Within HSE06, V3SnS6 (space group P6_322, #182) is found to have a calculated smallest direct band-gap energy E_g,dir of 0.73 eV.
Within r2SCAN, DyFeO3 (space group Pnma) is found to have an average on-site plus induced spin moment μ_s per Fe of 4.73 Bohr magnetons.
Sc4Rh3Pt (space group R-3m) was studied in r2SCAN, where its scandium 3d occupation number per atom equals 1.8, its band center ε_3d − E_F of occupied Sc states equals -2.89 eV, its rhodium 4d occupation number per atom equals 8.4, its band center ε_4d − E_F of occupied Rh states equals -2.93 eV, its platinum 5d occupation number per atom equals 9.0 and its band center ε_5d − E_F of occupied Pt states equals -4.24 eV.
CrNbTi (space group Imma, #74) was studied in r2SCAN, where its d(log moment)/d(log volume) equals 4.02 and its K equals 116 GPa.